Within MACE-MPA-0 (machine-learned potential), In7NAs3P3 (R3m) is found to have an elastic constant C44 of 20.76 GPa, a VRH Poisson's ratio of 0.335, a theoretical Vickers hardness (Hv, empirical model) of 3.579 GPa, a polycrystalline P-wave velocity of 4.315 km s⁻¹, a transverse sound velocity vt of the polycrystalline aggregate of 2.148 km s⁻¹ and a Debye temperature from elastic constants of 241.6 K.